## Mo1 Nb1 Se4 (space group P-6m2, #187), biaxially strained by +1.5% in the (0001) plane, cell otherwise fixed
rev-vdW-DF2 results
calculated energy band gap: 0.00 eV

## Hf1 Si2 Ta1 (space group R-3m, #166), [11-20] axis strained by +2%, remaining dimensions unchanged
LDA (VWN) results
N(E) within ~0.2 eV of E_F: 0.560 states/eV per atom
mean magnitude of the group velocity on the Fermi surface: 4.631 10⁵ m/s

## Hf1 S6 Zr2 (space group P-3m1, #164), at 2 GPa
r2SCAN meta-GGA results
remark: doubtful: the gap is so narrow that the bands may be crossed or inverted
calculated minimum direct energy gap: 0.540 eV

## Mo1 S4 Sn1 (space group Imma, #74)
MACE-MPA-0 (machine-learned potential) results
bulk modulus: 34 GPa

## lithium orthotitanate (Li4TiO4) (space group Cmcm, #63), uniaxial strain ε = -0.5% along [001]
DFT (PBE) results
remark: doubtful: the k-points may have missed a band edge, or a crossing of bands
electron effective mass: 4.51 m_e

## Nb1 O6 Pb2 Ti1 (space group P4/mmm, #123), at 5 GPa
WC results
N(E) within ~0.2 eV of E_F: 0.229 states/eV per atom

## C1 Ge1 Hf1 Sn1 (space group R3m, #160), at 2 GPa
DFT (PBEsol) results
cell volume per atom: 20.1 A^3/atom

## Ag3 Ba2 O7 Sc1 (space group Pmmm, #47), at 8 GPa
DFT (PBEsol) results
N(E) within ~0.4 eV of E_F: 0.151 states/eV per atom